## Nb$_{4}$Mo$_{3}$Ir$_{2}$ in P$\bar{3}$m1
PBEsol results
remark: without LO-TO splitting
highest optical phonon frequency at Γ: 223 1/cm

## B$_{6}$P$_{3}$BiSb$_{2}$ in P3m1
PBEsol results
remark: without LO-TO splitting
highest optical phonon frequency at Γ: 769 1/cm

## Au4Cu3Li in I4/mmm
MACE-MPA-0 (machine-learned potential) results
remark: without LO-TO splitting
highest optical phonon frequency at Γ: 364 1/cm

## Mg$_{2}$CoAl in P6$_{3}$/mmc
HISS results
remark: without LO-TO splitting
highest optical phonon frequency at Γ: 360 1/cm

## Rh2Pd3 in R-3m
PET-OMat-S (machine-learned potential) results
remark: without LO-TO splitting
highest optical phonon frequency at Γ: 231 1/cm

## Nb$_{2}$MoSiGe$_{5}$ in C2
PET-MAD-S 1.6 (machine-learned potential) results
remark: without LO-TO splitting
highest optical phonon frequency at Γ: 345 1/cm

## NpS in Fm-3m, +0.8% biaxial strain in the (001) plane
PBEsol results
remark: without LO-TO splitting
highest optical phonon frequency at Γ: 312 1/cm

## KBiSTe in R3m
SevenNet-0 (machine-learned potential) results
remark: without LO-TO splitting
highest optical phonon frequency at Γ: 190 1/cm

## Fe7Sn7F34 in C2/m
MACE-MPA-0 (machine-learned potential) results
remark: not the ground state; without LO-TO splitting
highest optical phonon frequency at Γ: 562 1/cm

## Pt$_{3}$Pd$_{2}$Cu in P$\bar{3}$m1
PET-OMat-S (machine-learned potential) results
remark: without LO-TO splitting
highest optical phonon frequency at Γ: 232 1/cm

## Lu$_{2}$AlNbO$_{7}$ in Cm
MACE-MPA-0 (machine-learned potential) results
remark: without LO-TO splitting
highest optical phonon frequency at Γ: 889 1/cm

## OsSbP in Pmn2$_{1}$
SevenNet-l3i5 (machine-learned potential) results
remark: without LO-TO splitting
highest optical phonon frequency at Γ: 409 1/cm

## Mn$_{3}$FePt$_{4}$ in P4/mmm
rVV10 results
remark: not the ground state; without LO-TO splitting
highest optical phonon frequency at Γ: 249 1/cm

## RhCu$_{7}$ in P2/m
PET-OMat-S (machine-learned potential) results
remark: without LO-TO splitting
highest optical phonon frequency at Γ: 268 1/cm

## MgZr$_{3}$Ir$_{2}$NiZn$_{2}$ in Amm2
PBEsol results
remark: without LO-TO splitting
highest optical phonon frequency at Γ: 305 1/cm

## C$_{10}$H$_{20}$N$_{6}$NiO$_{8}$S$_{2}$ in P$\bar{1}$, at 0.5 GPa
rVV10 results
remark: without LO-TO splitting
highest optical phonon frequency at Γ: 3223 1/cm